| Formula | Space group | System | Functional | Surface energy σ [J/m²] |
|---|---|---|---|---|
| Co2P | Pnma | (100) surface, ending in Co over Co, P, P, Co, Co and Co | DFT-r2SCAN | 2.01 |
| rhombohedral CdIn4P4S | R3m, #160 | (11-20) surface, terminated by CdIn4P4S over CdIn4P4S | r2SCAN+rVV10 | 0.80 |
| orthorhombic YZr3N4 (yttrium zirconium nitride) | Cmmm, #65 | (201) surface, terminated by YZr3N4 over YZr3N4 | DFT-r2SCAN | 1.46 |
| stibnite Sb2S3 | Pnma | (201) surface, ending in S over 2 Sb | r2SCAN+rVV10 | 0.30 |
| orthorhombic MgSe2 (magnesium selenide) | Pnnm, #58 | (001) surface, terminated by MgSe2 over MgSe2 | DFT-r2SCAN | 0.55 |
| La3Ni4Si4 | Immm | (114) surface, ending in Si over Si and LaNi | DFT-r2SCAN | 1.14 |
| niobium trisulphide-I | - | (001) surface, terminated by 2 S over 2 S and Nb | r2SCAN+rVV10 | 0.17 |
| monoclinic LaGaTiO5 (lanthanum gallium titanium oxide) | C2/c, #15 | (110) surface, terminated by O over LaGaO | DFT-r2SCAN | 1.08 |